Computed values

## ZnAl4S7 [Pmn21]
r2SCAN+rVV10 and r2SCAN results
stiffness matrix element C11: 58.7 GPa
stiffness matrix element C12: 17.5 GPa
stiffness matrix element C13: 7.2 GPa
stiffness matrix element C22: 54.4 GPa
stiffness matrix element C23: 8.2 GPa
stiffness matrix element C33: 83.6 GPa

## copper aluminum telluride [Pm]
r2SCAN+rVV10 and r2SCAN results
stiffness matrix element C11: 86.9 GPa
stiffness matrix element C12: -0.6 GPa
stiffness matrix element C13: 12.0 GPa
stiffness matrix element C22: 95.9 GPa
stiffness matrix element C23: 11.6 GPa
stiffness matrix element C33: 23.1 GPa

## BaSrSeS [R3m]
r2SCAN+rVV10 and r2SCAN results
stiffness matrix element C11: 81.1 GPa
stiffness matrix element C12: 24.7 GPa
stiffness matrix element C13: 33.1 GPa
stiffness matrix element C33: 75.2 GPa
stiffness matrix element C44: 37.7 GPa
stiffness matrix element C14: 11.8 GPa

## Sr2YAlS5 [Cmc21]
r²SCAN results
stiffness matrix element C11: 119 GPa
stiffness matrix element C12: 29.9 GPa
stiffness matrix element C13: 29.3 GPa
stiffness matrix element C22: 63.3 GPa
stiffness matrix element C23: 39.6 GPa
stiffness matrix element C33: 66.9 GPa